formula & symmetry & theory & result \\
\hline
tetragonal GaIn₂Sc₃ & P4/mmm & r2SCAN meta-GGA & Ga 4s electron count per atom (filled states) 1.2; Ga 4s-band center vs. E_F (occupied states) -6.60 eV; Ga 4p electron count per atom (filled states) 2.5; Ga 4p-band center vs. E_F (occupied states) -2.51 eV \\
rhombohedral AlGaCuLa & R3m & r2SCAN meta-GGA & Ga 4s electron count per atom (filled states) 1.1; Ga 4s-band center vs. E_F (occupied states) -6.33 eV; Ga 4p electron count per atom (filled states) 2.4; Ga 4p-band center vs. E_F (occupied states) -2.52 eV; Al 3p electron count per atom (filled states) 2.2; Al 3p-band center vs. E_F (occupied states) -2.57 eV \\
monoclinic C₁₅H₁₄FNO₄ & Pc & r²SCAN+rVV10 & C 2p electron count per atom (filled states) 2.6; centre of gravity of the occupied C 2p states with respect to the top of the valence band -4.72 eV; H 1s electron count per atom (filled states) 0.7; centre of gravity of the occupied H 1s states with respect to the top of the valence band -5.22 eV; O 2p electron count per atom (filled states) 4.5; centre of gravity of the occupied O 2p states with respect to the top of the valence band -3.54 eV \\
tetragonal Sr₄GeAs₄ & P4₂/nmc & r²SCAN+rVV10 & Ge 4s electron count per atom (filled states) 1.3; centre of gravity of the occupied Ge 4s states with respect to the top of the valence band -9.58 eV; Ge 4p electron count per atom (filled states) 2.6; As 4s electron count per atom (filled states) 1.7; centre of gravity of the occupied As 4s states with respect to the top of the valence band -9.79 eV; As 4p electron count per atom (filled states) 4.5 \\
cubic Co₄AgSe₈ & F4̄3m & r2SCAN meta-GGA & Ag 4d electron count per atom (filled states) 9.6; Ag 4d-band center vs. E_F (occupied states) -4.69 eV; Co 3d electron count per atom (filled states) 7.7; Co 3d-band center vs. E_F (occupied states) -1.63 eV; Se 4p electron count per atom (filled states) 4.4; Se 4p-band center vs. E_F (occupied states) -3.44 eV \\
(NH4)2Ni(SO4)2·6H2O & P21/c & r²SCAN+U+rVV10 & S 3p electron count per atom (filled states) 1.2; centre of gravity of the occupied S 3p states with respect to the top of the valence band -5.99 eV; O 2p electron count per atom (filled states) 5.0; centre of gravity of the occupied O 2p states with respect to the top of the valence band -3.31 eV \\
tetragonal AlGa₂Cu₅ & I4/mmm & r2SCAN meta-GGA & Cu 3d electron count per atom (filled states) 9.7; Cu 3d-band center vs. E_F (occupied states) -3.73 eV; Ga 4s electron count per atom (filled states) 1.1; Ga 4s-band center vs. E_F (occupied states) -7.52 eV; Ga 4p electron count per atom (filled states) 2.6; Ga 4p-band center vs. E_F (occupied states) -4.70 eV \\
FrSbCl4 & C2/m & r²SCAN+rVV10 & Sb 5s electron count per atom (filled states) 1.9; centre of gravity of the occupied Sb 5s states with respect to the top of the valence band -6.91 eV; Sb 5p electron count per atom (filled states) 2.0; Cl 3p electron count per atom (filled states) 5.5; centre of gravity of the occupied Cl 3p states with respect to the top of the valence band -1.91 eV \\
Cs4AgSb2Cl12 & R-3m & r²SCAN+rVV10 & Sb 5p electron count per atom (filled states) 2.0; Cl 3p electron count per atom (filled states) 5.5; Cl 3p-band center vs. E_F (occupied states) -3.07 eV \\
Ag2MnSnS4 & Pmn21 & r2SCAN meta-GGA & Ag 4d electron count per atom (filled states) 9.8; centre of gravity of the occupied Ag 4d states with respect to the top of the valence band -3.02 eV; Mn 3d electron count per atom (filled states) 5.3; centre of gravity of the occupied Mn 3d states with respect to the top of the valence band -2.68 eV; Sn 5s electron count per atom (filled states) 1.2; centre of gravity of the occupied Sn 5s states with respect to the top of the valence band -8.84 eV \\
triclinic Cu₂NbV₃P₆O₂₄ & P1 & r²SCAN+U & P 3p electron count per atom (filled states) 1.0; centre of gravity of the occupied P 3p states with respect to the top of the valence band -7.00 eV; O 2p electron count per atom (filled states) 5.0; centre of gravity of the occupied O 2p states with respect to the top of the valence band -4.83 eV \\
Fr2CuBrCl6 & I4/mmm & r²SCAN+rVV10 & Cu 3d electron count per atom (filled states) 9.3; centre of gravity of the occupied Cu 3d states with respect to the top of the valence band -2.64 eV; Br 4p electron count per atom (filled states) 4.8; centre of gravity of the occupied Br 4p states with respect to the top of the valence band -2.32 eV; Cl 3p electron count per atom (filled states) 5.5; centre of gravity of the occupied Cl 3p states with respect to the top of the valence band -1.82 eV \\
rhombohedral C₆H₄Br₅Mo₂S₄ & R3̄ & r²SCAN+rVV10 & Br 4p electron count per atom (filled states) 5.3; centre of gravity of the occupied Br 4p states with respect to the top of the valence band -3.44 eV \\
monoclinic C₁₂H₁₁N₂O₈V & P2₁/m & r²SCAN+rVV10 & N 2p electron count per atom (filled states) 3.5; centre of gravity of the occupied N 2p states with respect to the top of the valence band -5.64 eV; H 1s electron count per atom (filled states) 0.6; centre of gravity of the occupied H 1s states with respect to the top of the valence band -6.25 eV; V 3d electron count per atom (filled states) 3.0; centre of gravity of the occupied V 3d states with respect to the top of the valence band -3.22 eV \\
monoclinic ordered Cs₀.₅Rb₀.₅TlF₂ & P2/m & r2SCAN meta-GGA & Cs 5p electron count per atom (filled states) 5.9; centre of gravity of the occupied Cs 5p states with respect to the top of the valence band -6.53 eV; Rb 4p electron count per atom (filled states) 6.0; centre of gravity of the occupied Rb 4p states with respect to the top of the valence band -9.07 eV; Tl 6s electron count per atom (filled states) 1.8; centre of gravity of the occupied Tl 6s states with respect to the top of the valence band -2.71 eV \\
trigonal CrBiTeO₆ & P3̄1c & r²SCAN+U & Te 5s electron count per atom (filled states) 0.7; centre of gravity of the occupied Te 5s states with respect to the top of the valence band -10.08 eV; Te 5p electron count per atom (filled states) 1.2; centre of gravity of the occupied Te 5p states with respect to the top of the valence band -6.14 eV; O 2p electron count per atom (filled states) 5.0; centre of gravity of the occupied O 2p states with respect to the top of the valence band -3.40 eV \\